PBEsol on rescaled r2SCAN geometries run on Cu (Fm-3m), Mg-Cl pair (Mg on Cu's site and Cl on Cu's site), 108-site supercell, 4.42 Å apart, on lattice sites 4.37 Å apart, sharing 2 host neighbours (remark: the same calculation in r2SCAN missed its lab check on indium's pairs in Cu and Ag) finished: binding energy (positive if they attract) = 0.006 eV
r2SCAN run on monoclinic ZrO2 (P21/c), Os on Zr's site, net spin 1 μB at charge -3 and 0 μB at charge -4, in a metastable form at charge -3 (remark: one charge is never the lowest (negative U); the host also self-traps holes; such energies were too low in their lab check) finished: vertical emission energy if radiative (hole capture at charge -4) = 2.52 eV, vertical photoionization energy (hole release from charge -3) = 4.11 eV
detailed balance with unit sticking on rev-vdW-DF2 run on iPr-dad adsorbed on Al/Ni-terminated NiAl(110), iPr-dad: 1,4-diisopropyl-1,4-diazabutadiene (remark: this method missed its lab check on binding energies) finished: log10 of the desorption rate constant in s⁻¹ (200 °C) = -2.9, log10 of the desorption rate constant in s⁻¹ (300 °C) = 1.0, log10 of the desorption rate constant in s⁻¹ (400 °C) = 3.7
PBEsol + Boltzmann transport run on Al-terminated θ-CuAl2(110) under a thin melt-quenched Si3N4 layer, layer of 47 atoms per nm², mean of 2 samples, cut with its top layer 1.35 Å above the next (Al) layer, termination variant 1, 163 Å² surface cell (remark: the same calculation in r2SCAN missed its lab check on pure metals; a learned potential made the layer) finished: diffuseness 1 - p of electron scattering (share of drift momentum lost, 0 if specular) = 0.753, added resistivity times thickness per surface of a thick film (averaged over current directions) = 9.41 μΩ cm nm, added resistivity times thickness per surface of a thick film (current along [001]) = 8.75 μΩ cm nm, added resistivity times thickness per surface of a thick film (current along [1-10]) = 10.07 μΩ cm nm